- P at the Σ13 symmetric tilt grain boundary of bcc Mo with boundary plane (510) and tilt axis [001], 1 solute atom per 0.76 nm²: r²SCAN (remark: this method missed its lab check) solute segregation energy to the lowest-energy site from a substitutional site in bulk Mo (negative if bound) -2.47 eV